| compound | space group | system | functional | electron affinity [eV] |
|---|---|---|---|---|
| AgAlGeO4 | I-4 | (110) surface, ending in O over Ge, from the bulk band edges | HSE06 | 4.98 |